Benchmark for In2Bi (P6/mmm)

Lattice constant a. Calculations give 5.614 Å with PBE. Measurements give 5.5 Å (C32, disordered).

Lattice constant c. Calculations give 3.282 Å with PBE. Measurements give 3.29 Å (C32, disordered).